First-principles data

* methylated amorphous SiO2 (a model of SiOCH), with 2.8 Si-CH3 and 1.4 OH per nm², N2H4 adsorbed on a full inhibitor layer of acetic acid (bound by AcOH + OH* → C2H3O2* + H2O; 0.7 per nm²), 1.45 nm² cell: ωB97M-V//r2SCAN+rVV10 (remark: r2SCAN+rVV10 missed its lab check on layers' densities and losses; one patch of a glass that a learned potential made; the slab may have a lower form) adsorption energy of the intact molecule, negative when bound -0.48 eV